Simulation summary

- TaNb5P6 (Amm2): DFT (LDA) density of states within about 0.4 eV of the Fermi level 0.359 states/eV per atom